DFT results

At the HISS+SOC level, Mo2Nb (Cmcm, no. 63) shows a DOS within ~0.2 eV of E_F of 0.357 states/eV per atom.